Calculated properties

SrGdO(BO3) in #62; DFT (r2SCAN); net magnetization 0.0 Bohr magnetons per atom
Tl2HgPu3O12 in #2; r2SCAN+U; net magnetization 0.1 Bohr magnetons per atom
MgSc2Br6 in #12; r2SCAN+rVV10; net magnetization 0.0 Bohr magnetons per atom
Sc2ZrAl3 in #74; DFT (r2SCAN); net magnetization 0.1 Bohr magnetons per atom
Co2RhCl8 in #12; r2SCAN+U+rVV10; net magnetization 0.0 Bohr magnetons per atom
Gd2Ni12As7 in #174; DFT (r2SCAN); net magnetization 0.0 Bohr magnetons per atom
SrLa7Cu4Sn4O24 in #6; DFT (r2SCAN); net magnetization 0.0 Bohr magnetons per atom
Sc3Co2Pd in P4/mmm; DFT (r2SCAN); net magnetization 0.2 Bohr magnetons per atom
CuFe2Cl6 in #9; r2SCAN+U+rVV10; net magnetization 0.0 Bohr magnetons per atom
YbNi5 in P6/mmm; DFT (r2SCAN); net magnetization 0.5 Bohr magnetons per atom; vs measured: saturation moment per atom = 0.6 μB (CaCu5 type, along c, saturation moment per rare earth ion, Ni non-magnetic)
Ag6ScF12 in #148; DFT (r2SCAN); net magnetization 0.2 Bohr magnetons per atom
BaAlV2O8 in P-3m1; DFT (r2SCAN); net magnetization 0.1 Bohr magnetons per atom
Rb3Na2AgF9 in #12; DFT (r2SCAN); net magnetization 0.1 Bohr magnetons per atom
Y2FeC in #71; r2SCAN+rVV10; net magnetization 0.0 Bohr magnetons per atom
Sc4CoIr in #15; DFT (r2SCAN); net magnetization 0.0 Bohr magnetons per atom
ScMn4Ge6 in #121; DFT (r2SCAN); net magnetization 0.0 Bohr magnetons per atom
Hf4NiCuAs2 in #6; DFT (r2SCAN); net magnetization 0.0 Bohr magnetons per atom
Ti2TaCo3 in #74; DFT (r2SCAN); net magnetization 0.6 Bohr magnetons per atom
SrCu3Pd4O12 in Im-3; r2SCAN+U; net magnetization 0.1 Bohr magnetons per atom
Y4In in #87; DFT (r2SCAN); net magnetization 0.4 Bohr magnetons per atom
V3Fe5B2 in P4/mbm; DFT (r2SCAN); net magnetization 0.1 Bohr magnetons per atom
Hf2TiFe in #44; DFT (r2SCAN); net magnetization 0.0 Bohr magnetons per atom
BiMo2O7(O3) in #11; r2SCAN+rVV10; net magnetization 0.1 Bohr magnetons per atom
Zr6MnAs2 in P-62m; DFT (r2SCAN); net magnetization 0.0 Bohr magnetons per atom